Calculated properties

r²SCAN+rVV10 predicts that Y$_8$AsP$_3$Te$_3$ (space group R$\bar{3}$m) has a CIE 1976 lightness of 57, a redness (a*) of 2, a CIE 1976 b* coordinate of -7 and a CIELAB chroma C* of 8.

r²SCAN+rVV10 gives LaIn$_2$SnTe$_4$ (space group P2/m) a CIE 1976 lightness of 74, a redness (a*) of 3, a CIE 1976 b* coordinate of -2 and a CIELAB chroma C* of 4.